Simulation summary

PBEsol predicts that S incorporated on the O sublattice (2-fold site) in rhombohedral In6TeO12 [R-3] (8.33% S substitution) has an E_onset (α = 10 μm⁻¹) of 2.622 eV, a reflectivity R(λ = 589 nm) of 19.22 %, a RI at 589 nm of 2.539, a k at 589 nm of 0.219, a RI at 193 nm of 2.303 and a k at 193 nm of 0.912. HSE06 predicts that Re incorporated on the Nb sublattice in wolframite indium niobate (1-in-4 replacement) has a calculated largest gap near EF of 2.099 eV, a calculated energy gap between occupied and unoccupied states of 1.861 eV, a net spin magnetisation per cell of 2 Bohr magnetons and a largest single-site spin moment (m_max) of 1.046 Bohr magnetons. rSCAN gives the (001) facet of orthorhombic RuAl2 intermetallic [Fddd] (4.4 Å slab) (remark: doubtful: it includes the strain energy of another functional's geometry) a surface energy γ of 1.95 J/m^2. optB88-vdW gives a neutral F vacancy (next to 1 Al and 1 Mg) in weberite (Na2MgAlF7) (44-atom supercell, referenced to the pure elements) (remark: doubtful: it includes the strain energy of another functional's geometry) an E_f of 7.09 eV. HSE06 gives Nb substituting for Hf in Mg2HfIn [P4/mmm] (1 in 8) an average DOS within approximately ±0.4 eV of the Fermi level of 0.345 states/eV per atom. SevenNet-0 (machine-learned potential) gives tetragonal yttrium palladium silicide YPd2Si2(100) surface [I4/mmm] (12.3 Å slab) a surface energy γ of 1.15 J/m^2. HSE12 gives the (110) facet of tetragonal TaPdZn2 intermetallic [P4/mmm] (6.1 Å slab) (remark: doubtful: the k-mesh, or the interpolation on it, may be too coarse) an E_vac − EF of 4.35 eV. mBEEF predicts that the (11-20) facet of rhombohedral NiCuAl3 intermetallic [R3m] (5.5 Å slab) has an E_vac − EF of 4.50 eV. HSE06 predicts that a neutral Ru vacancy (next to 6 Ru and 8 Ti) in tetragonal ScTi2Ru3 intermetallic [P4/mmm] (periodic cell with 54 atoms) has an average DOS within approximately ±0.4 eV of the Fermi level of 0.308 states/eV per atom. r2SCAN predicts that N incorporated on the O sublattice in cubic barium titanium lead oxide Ba2TiPbO6 [Fm-3m] (1-in-18 replacement) has a net spin magnetisation per cell of 1.001 Bohr magnetons and a largest single-site spin moment (m_max) of 0.611 Bohr magnetons. r²SCAN+D3(BJ) predicts that a neutral Sb vacancy in tetragonal Ba2AgSbO6 [I4/m] (50-atom supercell, referenced to the pure elements) has an E_f of 10.63 eV. TM gives the (110) surface of Cd2OTe [I-42d] (4.1 Å film) (remark: doubtful: it includes the strain energy of another functional's geometry) a surface energy γ of 0.38 J/m^2. HSE06 predicts that orthorhombic scandium platinum germanide ScPt2Ge [Cmcm] has an atomic volume of 16.5 Å3/atom. SevenNet-l3i5 (machine-learned potential) predicts that a neutral Pd-on-Sr antisite in SrPd4In [F-43m] (24-atom cell, from the pure elements) has an E_f of 1.69 eV. LDA predicts that the (10-10) surface of ZrNb2CN2 [P-3m1] (10.9 Å film) has an average DOS within approximately ±0.2 eV of the Fermi level of 0.396 states/eV per atom. HSE06 predicts that double perovskite MgNd2TiO6 has a largest single-site spin moment (m_max) of 2.822 Bohr magnetons. PET-OMat-S (machine-learned potential) gives tetragonal manganese platinum silicide MnPt7Si2 [I4/mmm] (remark: not the ground state) a Voigt–Reuss–Hill shear modulus of 74.18 GPa, a Young's modulus (Voigt–Reuss–Hill average) of 197.9 GPa, a stiffness matrix element C11 of 278.7 GPa, a stiffness matrix element C12 of 168.0 GPa, a stiffness matrix element C13 of 151.8 GPa and a stiffness matrix element C33 of 286.5 GPa. r2SCAN predicts that a neutral Sr vacancy in cubic strontium niobium oxide Sr3Nb4O12 [Im-3] (periodic cell with 38 atoms) has an average outward relaxation of the first-neighbor shell around the defect of 0.082 Å and a largest displacement of a host atom of 0.201 Å. HSEsol gives orthorhombic Cd4HgSeTe4 [Imm2] a calculated electronic band gap of 0.90 eV. HLE16 gives a neutral Sb vacancy (site 4 of 4) in orthorhombic gallium aluminum antimonide GaAl5Sb6 [Pmm2] (periodic cell with 48 atoms) (remark: doubtful: a missing or small moment may come from starting with too little spin, or none) a calculated largest gap near EF of 0.382 eV and a calculated energy gap between occupied and unoccupied states of 0.000 eV. HISS+SOC gives a (001)-cut slab of lanthanum gallium germanide La3Ga2Ge4 (~8 Å thick, indexed on the ordered crystal's axes, outermost Ga replaced by Zn) an E_vac − EF of 3.87 eV. r2SCAN predicts that a neutral La vacancy (site 2 of 2) in monoclinic lanthanum copper selenide La6CuSe5 [C2/m] (36-atom supercell, referenced to the pure elements) has an E_f of 2.72 eV. r2SCAN predicts that the neutral O self-interstitial in hexagonal perovskite Ba3LaRu2O9 (periodic cell with 30 atoms) has a net spin magnetisation per cell of 8 Bohr magnetons and a largest single-site spin moment (m_max) of 1.532 Bohr magnetons. PBEsol gives monoclinic lanthanum bismuth oxide LaBiO4(001) surface [C2/c] (10.3 Å slab) a valence band maximum below the vacuum level of 5.80 eV. r2SCAN predicts that the (100) facet of orthorhombic La3Pd intermetallic [Pnma] (7.2 Å slab) has a mean nearest-neighbour distance of 2.900 Å, a film thickness t from the outermost nuclear positions of 6.456 Å and a minimum distance between any two atoms of 2.782 Å. BEEF-vdW predicts that the neutral O self-interstitial in tetragonal zirconium lead oxide Zr6Pb2O [P4/mnc] (periodic cell with 36 atoms) has an average DOS within approximately ±0.4 eV of the Fermi level of 0.734 states/eV per atom. PBEsol predicts that tetragonal strontium calcium oxide SrCaO2(110) surface [P4/mmm] (12.4 Å slab) has a surface energy γ of 0.56 J/m^2. PET-OMAD-S (machine-learned potential) gives tetragonal MgTi2Mo intermetallic [P4/mmm] a bulk modulus of 88 GPa. r2SCAN predicts that the (110) facet of tetragonal MgNi2Al intermetallic [P4/mmm] (6.1 Å slab) has an E_vac − EF of 4.39 eV. HSE06 gives a neutral Mn-on-Y antisite in YMnCo4 [F-43m] (24-atom cell, from the pure elements) (remark: doubtful: it includes the strain energy of another functional's geometry) an E_f of -0.35 eV. HSE06 gives a (001)-cut slab of zirconium manganese germanide ZrMnGe (~14 Å thick, indexed on the ordered crystal's axes, outermost Zr replaced by Hf) an average DOS within approximately ±0.2 eV of the Fermi level of 0.371 states/eV per atom, a spin polarization near the Fermi level of -28.65 % and a largest single-site spin moment (m_max) of 3.267 Bohr magnetons. r2SCAN predicts that cubic lanthanum lithium antimonide La3Li3Sb4 [I-43d] has a ΔHf of -1.05 eV atom⁻¹.